Calculated properties

When ZrTiCuAu3 (#44) is calculated with DFT (r2SCAN), the density is 12.85 g/cm^3, the mean nearest-neighbour (NN) spacing is 2.763 Å, the a is 4.879 Å, the cell parameter along the b axis is 4.882 Å, the c is 17.21 Å and the average nearest-neighbor distance around Zr (CN = 10) is 2.848 Å. We ran DFT (PBEsol) on Ba2BiSb3 (C2/m) and found that its density is 7.213 g/cm^3, its mean nearest-neighbour (NN) spacing is 3.374 Å, its average nearest-neighbor distance around Bi (CN = 6) is 3.234 Å and its average nearest-neighbor distance around Sb (CN = 6) is 3.267 Å. When Ba2InGaO5 (#8) is calculated with hybrid DFT (HSE06), the density is 6.161 g/cm^3, the mean nearest-neighbour (NN) spacing is 2.095 Å, the a is 11.39 Å, the cell parameter along the b axis is 4.207 Å, the c is 6.293 Å and the interaxial angle β in the conventional cell is 105.5 °. We ran DFT (PBEsol) on ordered Li2PbSn0.5Ge0.5S2Se2 (#3) and found that its density is 4.987 g/cm^3, its mean nearest-neighbour (NN) spacing is 2.469 Å, its a is 6.751 Å, its cell parameter along the b axis is 6.762 Å, its c is 7.861 Å and its interaxial angle β in the conventional cell is 90.08 °.